DFT results

* Ca2AgO3 (P-1): r²SCAN density 4.80 g/cm³, energy above competing phases 33 meV/atom, cohesive energy 4.79 eV/atom